DFT results

According to HSE06 on r²SCAN+rVV10 geometries, zinc-blende-type Al0.67Sc0.33N alloyed with Si, with cation-site fractions of 12.5% Si and 4.17% compensating vacancies (0 GPa, Al24Sc16Si6N48 quasirandom supercell, single configuration) (remark: this method missed its lab check) has a calculated band gap (counting any defect levels) of 2.97 eV.
According to LDA on r²SCAN+rVV10 geometries, a free-standing Hf0.5Zr0.5O2 slab (parent phase: monoclinic P21/c, orientation: (-111), cation layers: 3) (Hf planes alternating with Zr planes, no capping or adsorbates) (remark: not checked against measurements) has a surface energy (mean of both faces) of 1.34 J/m2, an energy relative to the bulk monoclinic (P21/c) phase of 614.6 meV per cation and a magnitude of the difference between its faces' vacuum levels of 0.02 eV.
According to detailed balance with unit sticking on rev-vdW-DF2, HBr adsorbed on Si-terminated ZrSi2(021) (axes c < a < b) (remark: this method missed its lab check on binding energies; some starts fell apart, so it may be short-lived) has a log10 of the desorption rate constant in s⁻¹ (200 °C) of 11.7, a log10 of the desorption rate constant in s⁻¹ (300 °C) of 12.2 and a log10 of the desorption rate constant in s⁻¹ (400 °C) of 12.5.
At the PBEsol (partly with r²SCAN force constants) + T-matrix and Boltzmann transport level, As-site O (O_{As}) in zinc-blende gallium monoarsenide (defect charge -1, O in a relaxed off-site position, scattering by free carriers excluded, 1e20 defects per cm³) (remark: the same calculation in r2SCAN missed its lab check on dopants that give free carriers; the defect's scattering is probably a little low; from a small supercell, whose images affect the defect strongly; rough, as an atom is too loosely held to be harmonic) shows a mean phonon-defect scattering rate from the force-constant change alone (0.5 THz) of 68 ns⁻¹, a mean phonon-defect scattering rate from the force-constant change alone (1 THz) of 22 ns⁻¹, a mean phonon-defect scattering rate from the force-constant change alone (1.5 THz) of 36 ns⁻¹, a mean phonon-defect scattering rate from the force-constant change alone (2 THz) of 68 ns⁻¹, a mean phonon-defect scattering rate from the force-constant change alone (3 THz) of 85 ns⁻¹ and a mean phonon-defect scattering rate from the force-constant change alone (4 THz) of 120 ns⁻¹.
According to r²SCAN-D4/SMD//B3LYP-D4, the aqueous cleavage of the Si-Cl bond of Si(SiH3)3-Cl (a cluster model of silicon after a halogen's etch) by F⁻ (1 further explicit water, etchant at 1 mol/L, associative path) (remark: this method missed its lab check; rough, as its top isn't a saddle; with so few waters the separated reactants lie too high, so the etchant seems too reactive) has a Gibbs energy barrier at 25 °C (largest rise from the reactants or any minimum reached first) of 39.3 kJ/mol and a log10 of the Eyring rate per bond in s⁻¹ (25 °C, 1 mol/L of etchant) of 5.9.
According to ωB97M-V/SMD//B3LYP-D4, the wet-etch step in which HF in water breaks the Si-C bond of the SiCN cluster model Si(NH2)3-CH2SiH3 (associative pathway, 3 additional explicit waters, etchant concentration 1 mol/L) (remark: this method missed its lab check; probably overstates the barrier, as another protonated group would leave first) has a gas-phase electronic part of the Gibbs energy barrier at 25 °C of 64.6 kJ/mol, a continuum solvation part of the Gibbs energy barrier at 25 °C of 72.7 kJ/mol, a zero-point part of the Gibbs energy barrier at 25 °C of -11.5 kJ/mol, a thermal enthalpy part of the Gibbs energy barrier at 25 °C of 1.4 kJ/mol and an entropic (-TΔS) part of the Gibbs energy barrier at 25 °C of -3.2 kJ/mol.
According to LDA, In-doped rocksalt Al0.67Sc0.33N with 16.7% of the cation sites substituted (0 GPa, Al24Sc16In8N48 quasirandom supercell, single configuration) (remark: not checked against measurements) has a lattice constant a of 4.283 Å.
At the LC-ωPBE-D3(BJ)/SMD//B3LYP-D4 level, the wet-etch step in which H3PO4 in water breaks the In-As bond of the InAs cluster model InCl2(H2O)-AsH2 (extra explicit waters: 3, etchant: 1 M, path: new group binds to the metal first) (remark: this method missed its lab check; includes the metal's uptake of water; the metal may hold too few waters) shows a Gibbs energy of the reactant complex relative to the separated reactants (25 °C) of 12.9 kJ/mol, a Gibbs energy of the first transition state relative to the separated reactants (In-O forms, 25 °C) of 26.5 kJ/mol, a Gibbs energy of the first intermediate relative to the separated reactants (with the bond whole and a new group other than water on the metal, 25 °C) of -5.7 kJ/mol, a Gibbs energy of the second transition state relative to the separated reactants (H transfer, 25 °C) of 41.1 kJ/mol, a Gibbs energy of the second intermediate relative to the separated reactants (with the bond whole and a new group other than water on the metal, 25 °C) of -12.0 kJ/mol and a Gibbs energy of the third transition state relative to the separated reactants (In-As breaks, 25 °C) of 16.1 kJ/mol.
According to r²SCAN with a full core hole, an O atom (neighbours In at 2.10 Å (which has 5 O), In at 2.10 Å (5 O), In at 2.19 Å (5 O), In at 2.60 Å (6 O)) in amorphous indium gallium zinc oxide with an atomic ratio of In:Ga:Zn = 5:1:6 (non-defective cell, melt-quench realization 1, spectrum broadened by 1 eV, photon energies calibrated using the experimental ZnO peak) (remark: such values missed their lab check; a learned potential made the glass) has an onset of the O K-edge absorption (where the cross-section reaches 0.25 Mb) of 531.32 eV, a centroid of the O K-edge absorption (over 528 to 548 eV) of 538.41 eV, a peak energy of the O K-edge absorption (1st of 4 peaks) of 532.8 eV, a peak energy of the O K-edge absorption (2nd of 4 peaks) of 538.0 eV, a peak energy of the O K-edge absorption (3rd of 4 peaks) of 539.3 eV and a peak energy of the O K-edge absorption (4th of 4 peaks) of 542.9 eV.
According to r²SCAN, the Si–Sn complex (Si_{Hf}–Sn_{Hf}) in m-hafnium(IV) oxide (charge 0, atom: Si with 4 O at 1.65 to 1.69 Å, part of the defect) has a Bader charge of Si (ground state) of 3.15 e.
According to collision theory for hard spheres 5 Å across, the vapor-phase conversion of MoO2F2 and BH3 into MoH(O)2F and BH2F by exchange of ligands (remark: not checked against measurements; no saddle was found, and the real rate may be far lower) has a log10 of an upper bound on the rate constant in cm³ molecule⁻¹ s⁻¹ (100 °C, high-pressure limit) of -9.2, a log10 of an upper bound on the rate constant in cm³ molecule⁻¹ s⁻¹ (200 °C, high-pressure limit) of -9.2, a log10 of an upper bound on the rate constant in cm³ molecule⁻¹ s⁻¹ (300 °C, high-pressure limit) of -9.1 and a log10 of an upper bound on the rate constant in cm³ molecule⁻¹ s⁻¹ (400 °C, high-pressure limit) of -9.1.
According to DD-PBE0, absorbed moisture (a single H2O, molecular or as two -OH groups) in amorphous indium-gallium-zinc oxide with a metal atom ratio of 1:3:2 (at a site beside a void where it rests at charge 0 as two hydroxyls, with O bonded to Zn at 2.09 Å, In at 2.27 Å, In at 2.31 Å, and O bonded to Ga at 2.00 Å, Ga at 2.05 Å, Fermi level at the conduction band minimum, against water vapour) (remark: a learned potential made the glass; not checked against measurements, and a related check on crystals missed; without dispersion; one site in one model) has a formation energy (charge 0) of -0.38 eV.
According to r²SCAN+rVV10, wurtzite GaN co-doped with Zn (16.7% of cation sites) and Hf (16.7% of cation sites) ((0001) film, +2% biaxial strain, one Ga32Zn8Hf8N48 SQS) (remark: not checked against measurements) has a static permittivity perpendicular to c (at fixed strain) of 11.30 and a static permittivity along c (at fixed strain) of 15.09.
At the rev-vdW-DF2 level, the decomposition of surface-bound SiH2SiH2 to 2 surface-bound SiH2 fragments on nickel/silicon-terminated NiSi(111) (remark: not checked against measurements) shows a reaction energy (each species adsorbed separately) of -0.08 eV.
According to r²SCAN-D4//ωB97X-D3(BJ), gaseous SnCl4(PMe3) (name: tetrachloro(trimethylphosphine)tin) (remark: not checked against measurements) has a vertical ionization energy of 9.25 eV, an adiabatic ionization energy (the cation is in loosely held pieces) of 8.13 eV, a vertical electron affinity of 0.78 eV, an adiabatic electron affinity of 2.01 eV and an anion vertical detachment energy of 3.27 eV.
At the rev-vdW-DF2//r²SCAN+rVV10 level, the etch step (*O)3SiF + HF(g) → (*O)2SiF2 + *OH (HF breaking the Si-O back bond) on amorphous SiO2 with an OH coverage of 4.1 nm⁻² (four-coordinate silicon site, initial bond distances 1.59 Å to fluorine and 1.60, 1.63 and 1.63 Å to oxygen, 1.45 nm² cell) (remark: r2SCAN+rVV10 missed its lab check on barriers; one patch of a glass that a learned potential made; one site of one small amorphous model; the reference surface relaxed to a lower form; the surface is metastable, as it has a lower form) shows an activation barrier (from the adsorbed state) of 1.16 eV, a transition-state energy (relative to the separated reactants) of 0.60 eV and a reverse barrier of 1.62 eV.
According to LAK on r²SCAN geometries, an O atom (bonded to 1 In and 3 Zn; 3.22 Å from the defect) at an O vacancy (charge 0; the missing O was bonded to 3 In and 1 Zn; nearest metals In at 2.0 Å, In at 2.0 Å, In at 2.7 Å, Zn at 2.7 Å and Zn at 2.9 Å) in amorphous In-Zn oxide (In:Zn = 1:3) (remark: such values missed their lab check; a learned potential made the glass; it may ionize in a larger cell) has a quadrupole coupling C_Q of ¹⁷O of 4.19 MHz.
According to HISS, oxygen interstitial defect in amorphous In-Ga-Zn oxide of metal composition In:Ga:Zn = 2:3:1 (site with a peroxo group for q = 0, binding Ga (1.94 Å) and In (2.12 Å) through one O, Ga (2.00 Å) and In (2.61 Å) through the other) (remark: a learned potential made the glass; not checked against measurements, and a related check on crystals missed; a single hole may be bound too weakly; one site in one model; includes a lasting rearrangement of the glass) has a transition level below conduction band (0/-1) of 1.52 eV, a transition level below conduction band (-1/-2) of 2.38 eV, a transition level above valence band (0/-1) of 2.04 eV and a transition level above valence band (-1/-2) of 1.19 eV.
According to PBE0-D3(BJ)//ωB97X-D3(BJ), the gas-phase dissociative electron attachment e⁻ + n-C4H10 → CH3CHCH2CH3⁻ + H (parent molecule: butane) (remark: not checked against measurements) has a thermochemical threshold energy at 0 K of 4.27 eV.
According to RPBE-D3//r²SCAN+rVV10, SiH3(NiPr2) adsorbed on the clean m-ZrO2(-111) surface (associative (non-dissociative) adsorption at 0.75 nm⁻²) (remark: not checked against measurements) has an adsorption energy (negative if bound) of -0.86 eV.
According to RPBE//rev-vdW-DF2, Ru(CO)4 adsorbed on Ru(0001) precovered with 3.9 H per nm² (1.02 nm² cell) (remark: the same calculation in rev-vdW-DF2 missed its lab check on clean surfaces; a ligand is bound by another atom than usual; an adsorbed state may be short-lived; it may split as it lands; the search may have missed a lower arrangement of the layer) has a change in adsorption energy from the clean surface (positive if weaker) of 0.17 eV.
At the LAK on r²SCAN geometries level, the P-4m2 phase of Si3Ge with tin substituted for 0.694% of its silicon atoms (2.5×10²⁰ dopants per cm³) (ordered alloy, periodic array of neutral dopants, site beside 2 Si and 2 Ge, at the undoped r2SCAN lattice, site symmetry mm2, no spin-orbit coupling) (remark: not checked against measurements; another form is close in energy, and other methods may prefer it) shows a number of free carriers per dopant in the host's bands of 0.00.
According to r²SCAN+rVV10, Pca2₁ HfO2 with 6.25% Sc on cation sites, compensated by vacancies on 1.56% of O sites ((111) film, +3% biaxial strain, one Hf30Sc2O63 SQS) has a density of 9.777 g/cm³ and an effective polar phonon frequency of 262 cm-1.
At the r²SCAN-D4//ωB97X-D3(BJ) level, the dissociative attachment process e + WH3 → H⁻ + WH2 in the gas phase (remark: not checked against measurements) shows a thermochemical threshold energy at 0 K of 2.21 eV.
According to LDA, the anatase polymorph of TiO2 with 1 O-site vacancy and substitution of 1 Ti by Mg per 16 formula units (lowest arrangement found, stress-free, space group Pm, the ideal anatase cell's axes a ≤ b, single domain at 0 K and fixed strain) (remark: the same calculation in r2SCAN+rVV10 missed its lab check; the cell is polar, so this may be a frozen ferroelectric's response) has a permittivity between fields of ±1 MV/cm (along b) of 47.5, a polarization induced by 1 MV/cm (along b, in the stiffer sense) of 4.10 μC/cm², an energy density stored at 1 MV/cm (along b, in the stiffer sense) of 2.04 J/cm³, a polarization induced by 1 MV/cm (along b, in the softer sense) of 4.13 μC/cm² and an energy density stored at 1 MV/cm (along b, in the softer sense) of 2.06 J/cm³.
At the DD-PBE0 on HSE06 geometries level, Ge on Al's site in wurtzite AlN (P63mc) (charge 0, spin 1/2, about Cs symmetry, nucleus: Al with 4 N at 1.89 to 1.90 Å, 5.2 Å from the atom with the most spin) (remark: this charge is never the stable one) shows a quadrupole coupling eQVzz/h of ²⁷Al of 1.73 MHz and a net spin on the atom (in its Voronoi cell) of 0.003 electrons.
According to r²SCAN-D4//ωB97X-D3(BJ), the gas-phase dissociative ionization e⁻ + Mo(NtBu)H2 → Mo(NtBu)H + H⁺ + 2 e⁻ (remark: not checked against measurements) has a thermochemical threshold energy at 0 K of 16.35 eV.
According to optB88-vdW//rev-vdW-DF2, Al(C2H5)Br(ads) → AlBr(ads) + C2H5(ads) on Al3Ti(110) with Al termination (remark: this method puts whole depositions too far uphill) has a reaction energy (each species adsorbed separately) of 0.46 eV.
At the transition-state theory on r²SCAN+rVV10 level, the etch step *AlCl + *OH + HF(g) + HF(g) → *AlCl-F + HF(g) + H2O(g) (HF turning OH into H2O, with a second HF as the proton's relay) on chlorinated α-Al2O3(0001) surface with 5.1 terminal Cl/nm² and 5.1 bridging OH/nm² (1.37 nm² surface cell) (remark: not checked against measurements) shows a log10 of the rate constant of crossing the barrier in s⁻¹ (from the adsorbed state, 25 °C) of -9.5, a log10 of the rate constant of crossing the barrier in s⁻¹ (from the adsorbed state, 250 °C) of -0.3 and a log10 of the rate constant of crossing the barrier in s⁻¹ (from the adsorbed state, 600 °C) of 4.4.
At the LAK on r²SCAN geometries level, an O atom (bonded to 3 Ga at 1.86 to 1.94 Å) (the higher in coupling of 2 such) in am-Ga2O3 (quenched structure 4, no defects) (remark: such values missed their lab check; a learned potential made the glass) shows a quadrupole coupling C_Q of ¹⁷O of 6.08 MHz.
At the rev-vdW-DF2 level, *CNH → *NH + *C on β-Mo2N(001) (Mo/N-terminated) (remark: not checked against measurements; the program warned about an electronic state) shows a reaction energy (each species adsorbed separately) of -1.17 eV.
At the HSE06+rVV10 on r²SCAN+rVV10 geometries level, one Fe atom on free-standing monolayer 1H-WS2 with two S vacancies, one in each face and as close as they can be (remark: not checked against measurements) shows a barrier to pass through the sheet from where it lands of 3.87 eV.